Calculated properties

With PBEsol ΔSCF on r2SCAN+rVV10 geometries, we obtain for a surface Ta atom (bonded to 5 N, and to Si of the adsorbate; 0.6 Å below the adsorbate-free surface's top heavy atom) beside reacted SiMe3Cl (split into C3H9Si (on Ta) and Cl (on Ta)) on clean, distorted cubic TaN(100) surface (at a coverage of 0.65/nm²) (remark: its lab check passed, but had no case like this; the thin slab distorts; the surface is metastable, as it has a lower form; the slab is probably too thin, so it may be 0.4 eV off; other products may be lower) a ΔE_B(Ta 4f7/2) relative to the substrate line of -0.41 eV.